- single Ir adatom at an A-type step on Ir(111): RPBE (remark: the same calculation in r2SCAN+rVV10 missed its lab check on barriers) terrace hopping barrier, upper terrace 0.374 eV, migration barrier along the step bottom, by hopping 1.137 eV, descent saddle-point energy for the hop mechanism, relative to the upper-edge adsorption site 0.417 eV, ΔEES for the hopping mechanism, ETS(descent) − ETS(terrace) -0.344 eV, step-down diffusion barrier via atomic exchange, relative to the upper-edge site 0.431 eV, step-edge (Ehrlich–Schwoebel) barrier for interlayer exchange, descent saddle minus terrace saddle -0.330 eV
- isolated Cu adatom at an Ag-alloyed close-packed step edge on Cu(100) (Ag in alternate edge sites): PBEsol (remark: the same calculation in r2SCAN+rVV10 missed its lab check on barriers; the adatom is metastable, as it's lower once it enters or rearranges the surface; the added element's arrangement is assumed) terrace hopping barrier, upper terrace 0.630 eV, migration barrier along the step bottom, by hopping 0.477 eV, descent saddle-point energy for the hop mechanism, relative to the upper-edge adsorption site 0.910 eV, ΔEES for the hopping mechanism, ETS(descent) − ETS(terrace) 0.439 eV, step-down diffusion barrier via atomic exchange, relative to the upper-edge site 0.334 eV, step-edge (Ehrlich–Schwoebel) barrier for interlayer exchange, descent saddle minus terrace saddle -0.137 eV
- Rh monomer at a B step, the kind with triangular microfacets, on Rh(111): PBEsol (remark: the same calculation in r2SCAN+rVV10 missed its lab check on barriers) terrace hopping barrier, upper terrace 0.198 eV, migration barrier along the step bottom, by hopping 0.649 eV, descent saddle-point energy for the hop mechanism, relative to the upper-edge adsorption site 0.594 eV, ΔEES for the hopping mechanism, ETS(descent) − ETS(terrace) 0.411 eV, step-down diffusion barrier via atomic exchange, relative to the upper-edge site 0.299 eV, step-edge (Ehrlich–Schwoebel) barrier for interlayer exchange, descent saddle minus terrace saddle 0.116 eV
- a single Ru adatom at a B step (with a triangular microfacet), with Sn in every third site of its edge, of Ru(0001): PBEsol (remark: the same calculation in r2SCAN+rVV10 missed its lab check on barriers; functionals disagree on its spin; the added element's arrangement is assumed) terrace hopping barrier, upper terrace 0.914 eV, migration barrier along the step bottom, by hopping 1.179 eV, descent saddle-point energy for the hop mechanism, relative to the upper-edge adsorption site 0.875 eV, ΔEES for the hopping mechanism, ETS(descent) − ETS(terrace) 0.395 eV, step-down diffusion barrier via atomic exchange, relative to the upper-edge site 0.281 eV, step-edge (Ehrlich–Schwoebel) barrier for interlayer exchange, descent saddle minus terrace saddle -0.198 eV